DFT results

Compound & Space group & Theory & Result \\
\hline
orthorhombic Sc2PtSe & Cmcm & r²SCAN & imaginary part of the dielectric constant due to interband transitions at 3 eV 9.1; imaginary part of the dielectric constant due to interband transitions at 5 eV 8.9 \\
B33 ZrAl & - & r²SCAN & imaginary part of the dielectric constant due to interband transitions at 0.5 eV 22; imaginary part of the dielectric constant due to interband transitions at 0.75 eV 26; imaginary part of the dielectric constant due to interband transitions at 1 eV 21; imaginary part of the dielectric constant due to interband transitions at 1.25 eV 18; imaginary part of the dielectric constant due to interband transitions at 1.5 eV 18; imaginary part of the dielectric constant due to interband transitions at 2 eV 15 \\